We ran rev-vdW-DF2//r2SCAN+rVV10 on the reaction Ga* + 3 F* + 3 NH3(g) → Ga vacancy + Ga(NH2)3(g) + 3 HF(g) at a top Ga atom (originally bonded to 3 F and 2 O) on fluorinated β-Ga2O3(010) with 11.6 F/nm² (1.37 nm² supercell) (remark: r2SCAN+rVV10 missed its lab check on which materials etch; the surface is metastable, as it has a lower form) and found that its overall reaction energy per atom removed is 5.33 eV. When a nearest-neighbor O_As–Va_Al pair in AlAs (lowest-energy configuration for each charge state) is calculated with DD-r2SCAN (remark: not checked against measurements), the ε(-/2-) − Ev is 1.18 eV, the pressure coefficient of the energy separation from the VBM up to the (-1/-2) level is -7 meV/GPa and the shift per unit pressure of the (-1/-2) trap depth measured from the conduction band edge, EC − ET is -11 meV/GPa. When an ordered monolayer of the thiol C18H38S (R-SH → RS* + H*, R = octadecyl, H* on a surface anion) on Al2O3(0001) (α phase, clean surface) (Γ = 3.41 molecules nm⁻², 2/cell) is calculated with rev-vdW-DF2 (remark: this kind of calculation missed its lab check; such changes were mostly too negative), the Φ_coated − Φ_uncoated (step in E_vac at zero band bending) is 0.98 eV. When a freestanding 4-nm-thick (111)-oriented thin film of Co in Fm-3m, cubic (20-atomic-layer-thick film) is calculated with r2SCAN on rescaled PBEsol geometries (remark: a lower magnetic state may have been missed), the maximum atomic magnetic moment is 1.91 μ_B, the minimum local magnetic moment (negative if antiparallel to the largest) is 1.87 μ_B and the net total of the atom-resolved magnetic moments (20-atom cell) is 37.66 μ_B. When interstitial Y in amorphous Ta3N5 (εF = Eg/2, referenced to the VBM) is calculated with PBEsol on r2SCAN geometries (remark: not checked against measurements; a learned potential made the glass), the equilibrium charge state is 3 e. We ran r²SCAN on the point defect O_i in PdSi in Pnma, orthorhombic (remark: not checked against measurements) and found that its ΔEf relative to the most stable O site (Pd-rich limit set by E_f = 0 for a native defect) is 0.72 eV and its E_f − E_f,min for O sites at mid-range chemical potentials is 1.13 eV. When a Hf atom (bonded to 6 O at 1.95 to 2.29 Å; 2.4 Å from the defect's centre; 3.5 Å into the amorphous HfO2 from the interface) at an O vacancy (charge +2; 5.1 Å into the amorphous HfO2 from the interface) in a stack of amorphous HfO2 on amorphous Al2O3 is calculated with HSE06 ΔSCF (remark: atoms' shifts narrowly missed their lab check; one small model of the interface; includes a wider rearrangement of the stack; the frozen core made Hf's shifts 21% too large in test molecules), the ΔEB(Hf 4f) relative to the same atom in the defect-free system is 0.50 eV. We ran HISS on a nearest-neighbor B_Si–Ge_Si pair in low quartz (SiO2) (total spin moment of 2 μB in the +1 charge state and 1 μB in the 0 charge state, with a metastable structure in the 0 charge state) and found that its offset ΔQ of the potential energy curve minima for charge states +1 and 0 is 4.85 amu^½ Å and its max. atomic displacement, +1/0 is 0.70 Å. We ran GGA-PBEsol on the band of the antisymmetric C-H stretch of CH3 bonded to C (3 modes per cell) at the reacting site after the step O-H* + AlEt3 → O-AlEt2* + C2H6 on hydroxylated (-111) surface of monoclinic HfO2 with 2.3 terminal OH/nm² and 2.3 bridging OH/nm² (1.3 nm² surface cell) (remark: not checked against measurements; the product may have lower forms; rough, from few k-points) and found that its infrared intensity per cell, sum of the two in-plane polarizations is 94 km/mol. We ran DD-PBE0 on HSE06 geometries on a nearest-neighbor La_Zr–Ta_Zr pair in baddeleyite (ZrO2) (charge +1, spin 1/2, about C1 symmetry, nucleus: La with 7 O at 2.24 to 2.46 Å, part of the defect, 4.42 Å from the atom with the most spin) (remark: hardly checked against measurements for such a metal; a lower, rearranged state exists; the isotropic part lacks core polarization) and found that its isotropic hyperfine constant a_iso of ¹³⁹La is 83.7 MHz and its anisotropic ¹³⁹La hyperfine coupling constant b (A∥ = a + 2b) is 29.2 MHz. We ran r²SCAN on the recoil ejection of F from the surface of initially bare Si(100), with buckled dimers (p(2×2)), then modified (added F: 16.9 per nm²) (kick along the outward normal to the F atom, which has 1 F-Si bond to the surface and is outermost, 1.18 nm² cell at 0 K) (remark: Bader's method divides the host's own bonds unreliably) and found that its mean partial charge from Bader analysis on the silicon attached to it before momentum transfer is 2.33 e. When the reaction Si-O + H2 → Si-H + H-O of one molecule with one Si-O bond in ZrSiO4 in non-crystalline form (single Si–O bond (1.61 Å) selected for a low-lying transition state, with the Si under attack coordinated by 4 O and the leaving O coordinated by 1 Si + 1 Zr, angle to the bond 126°, reactant complex (molecule adjacent, unreacted)) is calculated with r2SCAN+rVV10 (remark: a learned potential made the glass), the separation between the Si under attack and the departing O is 1.61 Å, the distance between the attacked Si and the attacking H of the molecule is 3.81 Å, the H···H distance (attacking atom of the molecule to transferred atom) is 0.75 Å and the O···H distance (leaving atom to transferred atom) is 2.25 Å.